Computed values

- Ti₄IrAl [C2/m]: r2SCAN avg. Im ε_inter for λ from 800 to 2500 nm 38
- Li₂PbHfF₈ [I4̄]: r2SCAN shortest Li–F bond length 1.90 Å, shortest Hf–F bond length 2.07 Å, shortest Pb–F bond length 2.47 Å
- Nb₂S [C2/m]: r2SCAN n(Nb 4d) per atom summed over filled states 4.2, mean energy of the filled niobium 4d states measured from the Fermi level -2.45 eV, n(S 3p) per atom summed over filled states 4.4, mean energy of the filled sulfur 3p states measured from the Fermi level -5.40 eV
- Rb₂AgRhCl₆ [Fm3̄m]: r²SCAN+rVV10 heat of formation -1.48 eV/atom